1. pristine W(110), reaction Hf(OtBu)4 → C16H35HfO4* + H* (by C-H scission; Hf(OtBu)4 = tetrakis(tert-butoxo)hafnium) at a full inhibitor layer of (dimethylamino)trimethylsilane (bound by SiMe3(NMe2) → SiC5H14N* + ½ H2; 2.0 per nm²), slab cell with a surface area of 1.48 nm²: rev-vdW-DF2//r2SCAN+rVV10 (remark: not checked against measurements) transition-state energy (relative to the separated reactants) 1.27 eV, activation barrier (from the adsorbed state) 1.90 eV, shift of the transition-state energy by the inhibitor (inhibited less uninhibited surface, each at its best site) 3.49 eV, reaction energy (from the separated reactants to the adsorbed products) 0.12 eV
2. pristine Ru(0001), reaction [C6H15O3Si]* + Ru(tmm)(CO)3 → [C6H15O3Si]Ru(tmm)(CO)2* + CO (Ru(tmm)(CO)3 = tricarbonyl(trimethylenemethane)ruthenium) at a full inhibitor layer of trimethoxy(propyl)silane (bound by Si(nPr)(OMe)3 → SiC6H15O3* + ½ H2; 1.9 per nm²), slab cell with a surface area of 1.57 nm²: optB88-vdW//r2SCAN+rVV10 (remark: not checked against measurements; an unconfirmed saddle) transition-state energy (relative to the separated reactants) 1.17 eV, activation barrier (from the adsorbed state) 1.82 eV
3. OH-terminated amorphous Al2O3 (7.2 OH nm⁻²), reaction O-H* + AlMe2(OiPr) → O-AlMe2* + iPrOH (AlMe2(OiPr) = isopropoxodimethylaluminium) at a full inhibitor layer of aniline (bound by aniline + OH* → C6H6N* + H2O; 4.5 per nm²), less one molecule per cell,, slab cell with a surface area of 1.11 nm²: optB88-vdW//r2SCAN+rVV10 (remark: not checked against measurements; an unconfirmed saddle; one patch of a glass that a learned potential made; the slab has a lower form) transition-state energy (relative to the separated reactants) -0.25 eV, activation barrier (from the adsorbed state) 0.89 eV, shift of the transition-state energy by the inhibitor (inhibited less uninhibited surface, each at its best site) 2.16 eV
4. clean C54-TiSi2(001), reaction [C2H6N]* + Ru(tmm)(CO)3 → [C2H6N]Ru(tmm)(CO)2* + CO (Ru(tmm)(CO)3 = tricarbonyl(trimethylenemethane)ruthenium) at a full inhibitor layer of bis(dimethylamino)dimethylsilane (bound by SiMe2(NMe2)2 → SiC4H12N* + C2H6N*; 1.3 per nm²), slab cell with a surface area of 1.57 nm²: optB88-vdW//r2SCAN+rVV10 (remark: not checked against measurements; a higher saddle may lie on the way; from a constrained structure, not a true saddle; the constraint may raise the top; the slab has a lower form; the true top may be higher) transition-state energy (relative to the separated reactants) 2.36 eV, activation barrier (from the adsorbed state) 3.48 eV